According to WC, CdMg3SeTe2S (Pmm2) (remark: doubtful: it includes the strain energy of another functional's geometry) has an energy of mixing from CdMg3SeTe3 and CdMg3SeS3 in the Pmm2 structure of 10.01 meV/atom.